We ran RPBE ΔSCF on r2SCAN+rVV10 geometries on an F atom (bonded to Mo, and to Cu of the surface; one of 3 alike) of intact adsorbed MoF6 on pristine Cu(111) (coverage 1.14 × 10¹⁴ cm⁻²) (remark: its lab check passed, but had no case like this) and found that its F 1s core-level binding energy (CLBE, Fermi-level reference, aligned to one measured peak) is 683.66 eV.
When adsorbed Si2H6 on a bare monoclinic HfO2 (-111) surface (coverage 0.76 per nm², reacted: split into SiH3 (on O) and SiH3 (on Hf), 1 Si-Si bond opened) is calculated with HSE06-D3//r2SCAN+rVV10 (remark: not checked against measurements; other products may be lower), the reactive adsorption energy relative to the gas-phase molecule (negative = exothermic) is -1.65 eV.
We ran RPBE ΔSCF on r2SCAN+rVV10 geometries on a C atom (bonded to H and 2 C, and to 2 Ru of the surface) of intact adsorbed (benzene)(1,3-cyclohexadiene)ruthenium on pristine Ru(0001) (coverage 0.99 × 10¹⁴ cm⁻²) (remark: not checked against measurements; partly dissociated, with a bond stretched by over 18%; at best metastable, as a reacted form is lower) and found that its core-level C 1s binding-energy shift (relative to C bonded to H, 2 C and Ru in gaseous Ru(C6H6)(chd), 1.41, 1.42 and 2.24 Å from its heavy neighbours, after adding the adsorbate-free surface's work function) is -0.64 eV.
We ran transition-state theory on ωB97M-V//r2SCAN+rVV10 on the reaction O-H* + Ti(NMe2)4 → O-Ti(NMe2)3* + HNMe2 (Ti(NMe2)4 = tetrakis(dimethylamido)titanium) on amorphous TiO2 with 4.1 OH per nm² (1.46 nm² cell, gas at 10 Pa) (remark: not checked against measurements; an upper limit; one patch of a glass that a learned potential made) and found that its log10[k_des(product) (s⁻¹)] at 250 °C is 12.9.
We ran HSE06 on r2SCAN geometries on a Zn atom (bonded to 4 O; 3.66 Å from the defect) at interstitial H (charge -1; as H on metal; nearest metals Zn at 1.6 Å, Ga at 1.7 Å, Zn at 3.0 Å, Zn at 3.2 Å and Ga at 3.3 Å) in amorphous InGaZnO4 (a-InGaZnO4) (remark: such values missed their lab check; a learned potential made the glass; usually not the lowest form at this charge) and found that its ⁶⁷Zn quadrupole coupling C_Q (eQV_zz/h) is -29.1 MHz.
We ran transition-state theory on r2SCAN+rVV10 on the reaction Si-H* + Ru(C6H6)(chd) → Si-Ru(C6H6)(chd·H)* (Ru(C6H6)(chd) = (benzene)(1,3-cyclohexadiene)ruthenium) on H-passivated Si(100)-2×1 with each dimer atom bonded to one H (supercell area 1.18 nm², p_gas = 10 Pa) (remark: this method missed its lab check on sticking probabilities; a lower path may exist; the product can fall back, so it assumes a further step that takes 1 s; with estimated vibrations) and found that its log10 of the net turnover frequency in s⁻¹ at 150 °C, neglecting competing reactions is -11.5, its log10 of the net turnover frequency in s⁻¹ at 250 °C, neglecting competing reactions is -10.7, its log10 of the net turnover frequency in s⁻¹ at 350 °C, neglecting competing reactions is -11.4 and its log10 of the net turnover frequency in s⁻¹ at 450 °C, neglecting competing reactions is -11.9.
When aqueous [Pt(C3H2O4)(H2O)2] (square planar, singlet, ligand bound by 2 carboxyl O; ligand, in any protonation state: malonate) is calculated with B3LYP-D4/C-PCM with no outer waters (remark: a structure keeps a stray imaginary mode), the bond length r(Pt–O) to the ligand's carboxyl group is 1.994 Å and the Pt–OH2 bond length is 2.079 Å.
We ran r²SCAN on Zn and Si co-doped wurtzite GaN (8.33% and 8.33% of cation sites, respectively) ((0001) film, εxx = εyy = 0%, single SQS cell (Ga40Zn4Si4N48)) (remark: not checked against measurements) and found that its kt² is 1.2 %.
When oxygen vacancy in amorphous In–Ga–O (In:Ga = 1:1) (simulation cell of 180 atoms, sample ID 6) is calculated with HSE06 + transition-state theory with r2SCAN prefactors (remark: a learned potential made the glass; not checked against measurements), the trap-limited defect diffusivity at 100 °C as log10(D in cm²/s), EF at the CBM, trapping in charge state 0 is -19.5, the trap-limited defect diffusivity at 200 °C as log10(D in cm²/s), EF at the CBM, trapping in charge state 0 is -15.4, the trap-limited defect diffusivity at 300 °C as log10(D in cm²/s), EF at the CBM, trapping in charge state 0 is -12.7 and the trap-limited defect diffusivity at 400 °C as log10(D in cm²/s), EF at the CBM, trapping in charge state 0 is -10.9.
We ran r²SCAN on ZrC(111) in Fm-3m (16.3 Å slab, relaxed in the 1×1 cell, cut between atomic planes 1.36 Å apart, with Zr outermost on one side and C on the other, on the side cut with C outermost, for the outermost Zr atom) (remark: may depend on the slab's thickness; r2SCAN probably overstates the clean faces' magnetism) and found that its atomic displacement along the outward surface normal from the bulk-truncated position is 0.57 Å, its lateral atomic relaxation from the bulk-truncated position is 1.09 Å, its Bader effective charge Q is 1.26 e, its minimum Zr-C distance is 2.071 Å and its atomic moment μat is 0.29 μB.
When the gas-phase reaction RuHBr2 → RuBr + HBr is calculated with PBE0-D3(BJ) (remark: not checked against measurements; spin-orbit coupling is treated only roughly), the reaction enthalpy at 298 K is 214.2 kJ/mol and the reaction entropy at a temperature of 298 K and a pressure of 1 bar is 122 J/(mol K).
When the reaction B-N + NH3 → B-NH2 + H-N of one molecule with one B-N bond in amorphous SiBCN with 8 at.% H (Si28B24N54C8H10 model) (at one 1.45 Å bond picked as typical, with the attacked B bonded to 2 N and 1 C, and the leaving N to 1 B and 2 Si at angles of 104° and 116° to the bond, with the molecule beside it, before it reacts) is calculated with r2SCAN+rVV10 (remark: the glass is a bond-switching model; other bonds change too), the B–N distance (attacked atom to leaving atom) is 1.45 Å, the B(attacked)–N(molecule) distance is 4.13 Å, the d(N_molecule–H_transferred) is 1.03 Å and the N(leaving)–H(transferred) distance is 4.81 Å.
When the reaction O-H* + SnCl4 → O-SnCl3* + HCl on methylated amorphous SiO2 with 2.8 Si-CH3/nm² and 1.4 OH/nm² (model of SiOCH) (lateral cell area: 1.45 nm²) is calculated with r2SCAN+rVV10 (remark: one patch of a glass that a learned potential made; the slab may have a lower form), the Bader atomic charge of the O atom taking part in the reaction, at the transition state is -1.45 e, the Bader atomic charge of the H atom taking part in the reaction, at the transition state is 0.51 e, the Bader atomic charge of the Sn atom taking part in the reaction, at the transition state is 2.20 e and the Bader atomic charge of the Cl atom taking part in the reaction, at the transition state is -0.54 e.
When an ordered monolayer of the phosphonic acid C11H23O3P (R-PO(OH)2 → RPO3H* + ½ H2, R = undec-10-enyl) on pristine Co(0001) (grafting density 4.76 molecules/nm², 1 per simulation cell) is calculated with BEEF-vdW on rev-vdW-DF2 geometries (remark: this kind of calculation missed its lab check; such changes were mostly too negative), the ΔWF upon coating is -1.15 eV.
We ran r2SCAN+rVV10//rev-vdW-DF2 on the surface reaction Rh(cyclo[C(CH2)CHCHCHCH])_ads → Rh_ads + cyclo[C(CH2)CHCHCHCH]_ads on Rh(211) (remark: this method puts whole depositions too far uphill; the slab's lower magnetic state isn't used) and found that its ΔEr (each adsorbed species calculated separately) is 0.17 eV.
When β-Ga2O3 (C2/m) with 8.33% Hf occupancy of the Ga sublattice (N_Hf = 3.2×10²¹ cm⁻³) (neutral dopants periodically arranged on sites with 6-fold oxygen coordination, undoped lattice constants from r2SCAN, SOC omitted) is calculated with LAK on r2SCAN geometries (remark: not checked against measurements), the center of the conduction-band Hf d level relative to the valence band edge is 6.31 eV, the E_min − E_VBM for the Hf d level in the conduction band is 5.82 eV, the Hf d-level top in the CB (relative to VBM) is 6.87 eV, the electron filling of the hafnium d level resonant with the conduction band is 0.0 % and the proportion of the hafnium d level in the conduction band residing on hafnium is 60 %.
When AlI adsorbed on Mo(321) is calculated with optB88-vdW//rev-vdW-DF2 (remark: the same calculation in rev-vdW-DF2 missed its lab check), the ΔE_ads (negative for stable adsorption) is -3.94 eV and the formation energy relative to Al(s), HI(g) and H2(g) is -3.62 eV.
When tetragonal (P42/nmc) HfO2 with Pb on 6.25% of the cation sites and compensating vacancies on 3.12% of the O sites (stress-free, one quasi-random Hf30Pb2O62 cell) is calculated with HSE06 on r2SCAN+rVV10 geometries (remark: not checked against measurements; the tetragonal cell is distorted, and is tetragonal only on average), the ΔE_HOMO relative to the polar Pca2_1 phase, aligned at the anions is 0.32 eV and the conduction band edge relative to that of the polar Pca21 phase, with levels aligned at the anions is 1 eV.
When a Ga atom (bonded to 5 O at 1.90 to 1.97 Å) (the lower in coupling of 2 such) in amorphous Ga2O3 (a-Ga2O3) (pristine, quenched model 2) is calculated with LAK on r2SCAN geometries (remark: such values missed their lab check; a learned potential made the glass), the C_Q(⁷¹Ga) is 16.1 MHz.
We ran PBE0-D3(BJ) on r2SCAN+rVV10 geometries on the reaction Si-N + HCl → Si-Cl + H-N of one molecule with one Si-N bond in amorphous SiOCN with 11 at.% H (Si40O40N18C10H14 model) (at a typical bond of length 1.74 Å, where the Si under attack has 3 O and 1 N neighbors and the departing N has 1 H and 2 Si, at 107° and 139° to the bond) (remark: the glass is a bond-switching model) and found that its calculated Γ-point band gap of the cell before the molecule is introduced is 6.67 eV and its calculated band gap Eg of the simulation cell (Γ point, pre-reactive complex) is 6.67 eV.
We ran r²SCAN on Ca-doped tetragonal (P42/nmc) Hf0.5Zr0.5O2 with Ca on 3.12% of cation sites and compensating vacancies on 1.56% of O sites (lattice-matched to the polar phase's (111) plane under -2% biaxial strain, own minimum-energy orientation, cation disorder from a single Zr16Hf15CaO63 SQS) (remark: not checked against measurements; the tetragonal cell is distorted, and is tetragonal only on average) and found that its shortest axis of the pseudocubic unit cell is 5.095 Å, its middle pseudocubic lattice parameter is 5.107 Å and its largest pseudocubic lattice parameter is 5.154 Å.
We ran PBE0-D3(BJ) on gaseous [LaMe3]2 and found that its shortest La-C distance, centre to ligand is 2.497 Å, its longest lanthanum-carbon distance from centre to ligand is 2.720 Å, its IAO charge on the central La is 1.13 e, its central-atom La charge from Bader charge analysis is 1.86 e and its distance between the two central atoms is 2.871 Å.
When polar orthorhombic (Pca21) ZrO2 with Al on 12.5% of the cation sites and F on 6.25% of the anion sites (stress-free, one Zr28Al4O60F4 SQS, most favourable unconstrained ferroelectric reversal path identified in a cell of 32 f.u.) is calculated with r²SCAN (remark: not checked against measurements; the polar phase is strongly distorted; a more distorted form of the stress-free polar phase is lower), the switching barrier Eb is 29.2 meV per formula unit.
When the reaction Mo(CO)6 → Mo(CO)5* + CO at a full inhibitor layer of iodoethane (bound by EtI + H* → C2H5* + HI; 4.5 per nm²), less one molecule per cell, on amorphous Al2O3 with 7.2 OH per nm² (1.11 nm² cell, gas at 10 Pa) is calculated with transition-state theory on HSE06-D3(BJ)//r2SCAN+rVV10 (remark: not checked against measurements; an unconfirmed saddle; one patch of a glass that a learned potential made; the separated products may be too high; the slab has a lower form; with estimated vibrations), the log10 of the net turnover frequency in s⁻¹ at 150 °C, neglecting competing reactions is -10.2, the log10 of the net turnover frequency in s⁻¹ at 250 °C, neglecting competing reactions is -8.4 and the log10 of the net turnover frequency in s⁻¹ at 350 °C, neglecting competing reactions is -7.1.